{"compound": "alpha-Al2O3", "space_group": "R-3c", "system": "interstitial Fe, net spin 1 μB at charge -1 and 2 μB at charge -2", "method": "DFT-HSE06", "remark": "one charge is never the lowest (negative U); the spin is unsure", "configuration-coordinate difference ΔQ between the q = -1 and q = -2 equilibrium geometries [amu^½ Å]": 6.23, "maximum ionic displacement between the -1 and -2 charge states [Å]": 0.65}